DFT results

amorphous gallium-zinc oxide (5:1 Ga:Zn), O atom (bonded to 3 Ga; 3.09 Å from the defect) at interstitial H (charge +1; as a hydroxyl; nearest metals Ga at 2.3 Å, Ga at 2.4 Å, Ga at 2.7 Å, Ga at 2.9 Å and Ga at 3.0 Å) / r²SCAN (remark: such values missed their lab check; a learned potential made the glass) / ¹⁷O C_Q 6.15 MHz / quadrupolar asymmetry 0.33
amorphous mixed oxide of indium, gallium and zinc in the atomic proportions 3:1:2, O atom (bonded to 1 In, 1 Ga and 1 Zn; 2.18 Å from the defect) at interstitial H (charge +1; as a hydroxyl; nearest metals Zn at 2.3 Å, Zn at 2.5 Å, Zn at 2.8 Å, Ga at 3.1 Å and Zn at 3.1 Å) / r²SCAN (remark: not checked against measurements; a learned potential made the glass; without the cell's charged background, about 0.2 eV higher per unit of positive charge; with the core hole its sign may differ) / initial-state contribution to the O 1s binding energy shift from the average over O atoms in the defect-free film -0.28 eV / initial-state chemical shift of the O 1s XPS binding energy from the same atom's defect-free value 0.21 eV
orthorhombic ZrSi2 [Cmcm], C_i, energetically preferred site, C with 3 Si and 2 Zr neighbors / r²SCAN / Bader charge on C -2.55 e / C Bader volume 13.4 Å^3
amorphous mixed oxide of indium, gallium and zinc in the atomic proportions 2:1:3, Zn atom (with a share of the trapped electrons; neighbours O at 1.95 and 2.01 Å; nearest metal Zn at 2.43 Å; 1.57 Å from the defect) at an O vacancy (charge 0; the missing O was bonded to 1 In, 1 Ga and 2 Zn; nearest metals Zn at 1.6 Å, Zn at 1.6 Å, In at 2.0 Å, Ga at 2.3 Å and Zn at 3.3 Å) / LAK on r2SCAN geometries (remark: such values missed their lab check; a learned potential made the glass) / ⁶⁷Zn NQCC (C_Q) 37.8 MHz / quadrupolar asymmetry 0.46
yttrium-substituted HfO2 in the ferroelectric o-phase (Pca21) with a cation doping level of 6.25%, a compensating vacancy concentration of 1.56% of O sites and sequential dopant filling of adjacent (001) cation layers, Hf30Y2O63 cell at zero stress, coherent polarization reversal via the tetragonal structure / r²SCAN (remark: not checked against measurements) / ferroelectric switching barrier 70.2 meV per formula unit / energy difference between the reversed and initial states at fixed dopant positions 15.7 meV per formula unit
Ge(100)-2×1 with the dangling bond of every dimer atom saturated by one H, etch step F2(g) → F (on a further Ge and a further Ge) + F (on the site's neighbour Ge), with the surface's Ge-Ge parted (the first reaction of F2 near the Ge-Ge back bond of (*Ge)2(*GeH)GeF), A_cell = 1.28 nm² / RPBE//r2SCAN+rVV10 (remark: not checked against measurements) / E_rxn (product minus isolated reactants) -4.02 eV
Cu at the Σ19 (331)[1-10] symmetric tilt grain boundary in fcc Al, one solute atom per 0.87 nm² / GGA-PBEsol (remark: only its sign in r2SCAN was checked against measurements) / change in Griffith work of interfacial separation per solute atom (Rice-Wang, negative if embrittling), solute at the energetically preferred site on either fracture surface 0.28 eV
Al–N bond cleavage in Al(OH)2(H2O)-NHAl(OH)2(H2O) (a cluster model of AlN) by H2SO4 in aqueous solution, pathway with the new ligand coordinating to the metal first, 3 additional explicit waters, preformed etchant complex at 1 mol/L / r2SCAN-D4/SMD//B3LYP-D4 (remark: this method missed its lab check; the metal has fewer neighbors than in many solids, so may react far more easily than its film; the metal may hold too few waters; ωB97M-V's barriers on metals are below measured ones; forms with a further bridge, which can be much lower, were left out) / ΔG‡ at 25 °C (maximum rise in G from the reactants or any prior minimum) 64.8 kJ/mol / log10 k (Eyring, per bond, k in s⁻¹, 25 °C, 1 M preassociated etchant) 1.4